Simulation summary

| compound | symmetry | case | functional | DFT-LDA atomic volume [Å3/atom] | LDA formation energy [eV/atom] |
|---|---|---|---|---|---|
| TiRe4OsN2 | P-3m1 | compare: mixture | LDA | 11.74 | -0.618 |
| orthorhombic LaCo2Ga8 | Pbam | compare: mixture | LDA | 15.43 | -0.458 |
| KVO2(OH)2 | P212121 | compare: mixture | LDA | 12.15 | -2.081 |
| hexagonal HfIrSn | P-62m | compare: structure | LDA | 18.22 | -0.713 |